First-principles data

Heusler Fe2SnTi (110) [#225], d_slab = 6.3 Å by PBEsol -> surface energy per unit area 2.23 J/m²
Ge2SnTe3 (010) [#8], d_slab = 8.6 Å by PET-OMAD-S (machine-learned potential) -> surface energy per unit area 0.30 J/m²
CoMnSi (001) [#62], d_slab = 13.6 Å by MACE-MPA-0 (machine-learned potential) -> surface energy per unit area 2.22 J/m²
CoNiSi4 (101) [#123], d_slab = 12.3 Å by PW91 (remark: doubtful: it includes the strain energy of another functional's geometry) -> surface energy per unit area 1.27 J/m²
AlCoCu (110) [#216], d_slab = 7.7 Å by LDA (remark: doubtful: it includes the strain energy of another functional's geometry) -> surface energy per unit area 1.11 J/m²
bcc Fe (111), d_slab = 4.9 Å by PBE -> surface energy per unit area 2.75 J/m² [measured: Fe (δ, Im-3m): mean surface energy = 1.91 J/m² (at melting point, in argon, zero creep)]
MnP-type CrP (100), d_slab = 7.9 Å by PBE (remark: doubtful: it includes the strain energy of another functional's geometry) -> surface energy per unit area 2.53 J/m²
Sc2AlN3 [C2/m], (001) surface, 17.7 Å film by LAK (remark: doubtful: it includes the strain energy of another functional's geometry) -> surface energy per unit area 2.10 J/m²
CoGe2Pd (100) [#31], d_slab = 5.1 Å by PBEsol -> surface energy per unit area 1.57 J/m²
alpha-PbO2-type SnO2 [Pbcn], (001) surface, 13.1 Å film by PBE (remark: doubtful: it includes the strain energy of another functional's geometry) -> surface energy per unit area 1.34 J/m²
rutile-type F2Ni (001), d_slab = 7.7 Å by WC (remark: doubtful) -> surface energy per unit area 1.06 J/m²
Au2Sr (11-20) [#191], d_slab = 7.2 Å by WC (remark: doubtful: it includes the strain energy of another functional's geometry) -> surface energy per unit area 1.04 J/m²
GeSiO4 [P-421m], (100) surface, 6.5 Å film by LDA (remark: doubtful: it includes the strain energy of another functional's geometry) -> surface energy per unit area 1.60 J/m²
Ge2Hf (001) [#63], d_slab = 3.8 Å by r2SCAN -> surface energy per unit area 1.28 J/m²
rutile CrO2 [P42/mnm], (100) surface, 8.8 Å film by PBEsol -> surface energy per unit area 1.14 J/m²
MoW2 (010) [#69], d_slab = 11.3 Å by PET-OMat-S (machine-learned potential) -> surface energy per unit area 3.06 J/m²
CoGePtSi (001) [#4], d_slab = 11.0 Å by LDA (remark: doubtful: it includes the strain energy of another functional's geometry) -> surface energy per unit area 1.17 J/m²
AlInO3 (100) [#12], d_slab = 6.3 Å by PBE+D3(BJ) (remark: doubtful: it includes the strain energy of another functional's geometry) -> surface energy per unit area 0.63 J/m²
ordered Ga0.25Al0.75P0.75As0.25 (11-20) [#160], d_slab = 3.9 Å by PBEsol (remark: doubtful: it includes the strain energy of another functional's geometry) -> surface energy per unit area 0.75 J/m²
epsilon-Cu3Sn (100) [#59], d_slab = 4.3 Å by PBEsol -> surface energy per unit area 1.09 J/m²
B11 CuTi (100), d_slab = 9.4 Å by PET-MAD-S 1.6 (machine-learned potential) -> surface energy per unit area 2.34 J/m²
ordered Mg0.6Zn0.4O (001) [#71], d_slab = 15.0 Å by WC (remark: doubtful: it includes the strain energy of another functional's geometry) -> surface energy per unit area 2.14 J/m²
HgTe (110) [#216], d_slab = 13.8 Å by PBE (remark: doubtful: it includes the strain energy of another functional's geometry) -> surface energy per unit area 0.11 J/m²
ordered W0.5Mo0.5Ge0.5Si1.5 (010) [#38], d_slab = 9.1 Å by r²SCAN+rVV10 (remark: doubtful: it includes the strain energy of another functional's geometry) -> surface energy per unit area 2.48 J/m²